{"compound": "HZO (HfZrO4)", "space_group": "Pc, no. 7", "system": "Ti_Hf–Sr_Hf complex, polar orthorhombic phase, Hf and Zr in alternate (001) planes, charge -1, spin 1/2, about C1 symmetry, nucleus: Hf with 7 O at 2.04 to 2.27 Å, 3.14 Å from the atom with the most spin", "method": "DD-PBE0 on HSE06 geometries", "remark": "this charge is never the stable one; the isotropic part lacks core polarization", "¹⁷⁷Hf isotropic hyperfine parameter a_iso [MHz]": -5.50, "¹⁷⁷Hf dipolar HFC A_dip (A∥ = A_iso + 2A_dip) [MHz]": -0.23}
{"compound": "amorphous indium zinc oxide with an atomic In:Zn ratio of 1:2", "system": "In atom (bonded to 5 O at 2.08 to 2.25 Å), pristine, quenched model 6", "method": "HSE06 on r2SCAN geometries", "remark": "such values missed their lab check, which had only other elements; a learned potential made the glass", "C_Q(¹¹⁵In) [MHz]": 239}
{"compound": "β-gallium oxide", "system": "Br_O defect, at the O site with 3 Ga neighbors (average distance 1.91 Å), spin moment 0 μB in the +3 charge state and 1 μB in the +2 charge state", "method": "DD-r2SCAN", "remark": "one charge is never the lowest (negative U); such values missed their lab check", "vertical optical emission energy, conduction band to defect, charge +3 before capture [eV]": 1.57}
{"compound": "Ta2O5 with an amorphous structure", "system": "reaction Ta-O + H2S → Ta-SH + H-O of one molecule with one Ta-O bond, lowest of all such bonds tested", "method": "r2SCAN on r2SCAN+rVV10 geometries", "remark": "barely checked against measurements; a learned potential made the glass; probably about 0.2 eV too low, to judge by coupled cluster on molecules; the search is unsure in glasses with a metal; not counting bonds whose product is barely a minimum; the attacked bond doesn't fully break; a higher saddle may lie on the way", "energy of the activated complex relative to the free gas and the bare glass [eV]": 1.21}
{"compound": "Cl2 on fluorinated rutile SnO2(110) (4.7 terminal F and 4.7 bridging F per nm²)", "system": "0.78 intact molecules per nm²", "method": "r2SCAN+rVV10", "remark": "the gap nearly closes, so it's sensitive to the cell and method", "net Bader charge of the adsorbate [e]": 0.03, "ΔE_vac on adsorption [eV]": -0.10}
{"compound": "Zr2Al2O7 with an amorphous structure", "system": "reaction Al-O + H2 → Al-H + H-O of one molecule with one Al-O bond, at a representative 2.08 Å Al–O bond, attacked Al coordinated by 5 O, leaving O by 2 Al and 2 Zr at 91°, 94° and 109° to the bond", "method": "PBE0-D3(BJ) on r2SCAN+rVV10 geometries", "remark": "a learned potential made the glass", "calculated zone-center band gap of the bare supercell before adding the molecule [eV]": 6.20, "calculated supercell band gap at Γ with the unreacted molecule nearby [eV]": 6.28, "calculated E_g (supercell, Γ, product state) [eV]": 6.16}
{"compound": "IGZO (InGaZnO4)", "space_group": "P2/m, no. 10", "system": "O_i–Al_Zn complex, ordered cation arrangement, net magnetization 0 μB (q = +1), 1 μB (q = 0), local-minimum rather than ground-state structure for q = +1", "method": "HISS", "remark": "one charge is never the lowest (negative U)", "mass-weighted lattice relaxation ΔQ between the +1 and 0 charge states [amu^½ Å]": 3.98, "largest single-atom relaxation between charge states +1 and 0 [Å]": 0.53}
{"compound": "aluminum nitride (AlN)", "system": "V_N–Zn_Al complex, charge -1, spin 1/2, about Cs symmetry, nucleus: Al with 4 N at 1.87 to 1.90 Å, 5.9 Å from the atom with the most spin, mean of 2 alike", "method": "DD-PBE0 on HSE06 geometries", "²⁷Al quadrupolar coupling constant [MHz]": 2.57, "spin density integrated over the atom's Voronoi cell [electrons]": 0.007}
{"compound": "4H-silicon carbide", "system": "V_C–Sc_Si complex, 4H polytype, charge 0, spin 1/2, on the hexagonal site of C and the quasi-cubic site of Si, about Cs symmetry, nucleus: Si with 4 C at 1.88 to 1.91 Å, 3.0 Å from the atom with the most spin", "method": "HSE06", "spin density integrated over the atom's Voronoi cell [electrons]": 0.023, "integrated s spin density inside the atomic PAW sphere [electrons]": 0.003, "l = 1 component of the spin population in the atom's PAW sphere [electrons]": 0.008, "atomic d spin population ρ_d (PAW sphere) [electrons]": 0.004}
{"compound": "amorphous indium gallium zinc oxide with an atomic ratio of In:Ga:Zn = 2:3:1", "system": "Ga atom (bonded to 5 O; 3.88 Å from the defect) at an O vacancy holding one H (charge +1; as H on metal; the missing O was bonded to 2 In and 2 Ga; nearest metals Ga at 1.9 Å, Ga at 2.2 Å, In at 2.4 Å, In at 2.4 Å and Zn at 3.5 Å)", "method": "r2SCAN", "remark": "not checked against measurements; a learned potential made the glass; without the cell's charged background, about 0.2 eV higher per unit of positive charge; with the core hole its sign may differ", "Ga 1s XPS binding energy shift (initial-state approximation) referenced to the mean of all Ga sites in the defect-free film [eV]": 0.11, "Ga 1s binding energy shift in the initial-state approximation, relative to the same atom without the defect [eV]": 0.01}
{"compound": "amorphous indium gallium zinc oxide with an atomic ratio of In:Ga:Zn = 3:2:1", "system": "metal with a share of the trapped electrons at interstitial H (charge -1; with two electrons trapped on metals)", "method": "LAK on r2SCAN geometries", "remark": "such values missed their lab check; a learned potential made the glass; most sites may ionize in a larger cell; some sites aren't minima in HSE06; some sites include a lasting rearrangement of the glass; most sites are probably less stable than at charge +1", "absolute ⁷¹Ga C_Q (mean of 5 sites where that metal is Ga) [MHz]": 19.3, "⁷¹Ga QCC magnitude (C_Q), min. of 5 sites where the metal is Ga [MHz]": 10.1, "magnitude of the strongest ⁷¹Ga NMR quadrupolar coupling C_Q among 5 such Ga sites [MHz]": 24.8, "1σ width of the distribution of ⁷¹Ga quadrupolar coupling magnitudes C_Q over 5 sites where that atom is gallium [MHz]": 6.2}
{"compound": "silicon (Si)", "system": "Pt_Si–Ga_Si complex, lowest-energy structure taken separately for each charge", "method": "HSE06", "algebraically smallest eigenvalue of P_ij, the elastic dipole tensor, in the 0 charge state (positive if the crystal expands) [eV]": -2.3, "intermediate eigenvalue of the elastic dipole tensor in charge state 0 (positive for lattice expansion) [eV]": -0.8, "elastic dipole tensor, max. principal value (q = 0, > 0 for expansion) [eV]": 7.4}